Simulation summary

Crystal; Space group; Case; Functional; Remark; Result
CoCu4Ta; No. 216; -; MACE-MPA-0 (machine-learned potential); -; "G_VRH 79.45 GPa; Hill-averaged Young's modulus 209.7 GPa; single-crystal elastic constant C11 309.9 GPa; single-crystal elastic constant C12 136.1 GPa; single-crystal elastic constant C44 74.85 GPa; Hill-averaged Poisson ratio 0.320"
Pb2STe; No. 160; R3m ordered phase, 38% dissimilar pairs; r²SCAN; -; formation energy from the elements -0.57 eV per atom
Cd4GeO8Si; No. 10; +1.6% (010) biaxial strain; PBE0-1/3; -; calculated bandgap 3.67 eV
S4Sn2Te2Zr; No. 164; uniaxially strained by -0.75% along [11-20]; rev-vdW-DF2; -; average volume per atom 25.6 Å³ per atom
LaMg5Sr4; No. 123; -; SOGGA; -; formation energy from the elements -0.05 eV per atom
B2 MoW; No. 221; +1% (001) biaxial strain; r²SCAN; without LO-TO splitting; ω_max(Γ) 184 cm⁻¹
Co6Ni4PdPt3; No. 1; -; PET-OMat-S (machine-learned potential); -; formation energy from the elements -0.05 eV per atom
Co3CuNi2; No. 156; -; GGA-PBEsol; -; "lattice parameter a 2.460 Å; c-axis lattice parameter 12.06 Å; calculated density 9.399 g/cc; nearest-neighbor distance averaged over all atoms 2.425 Å"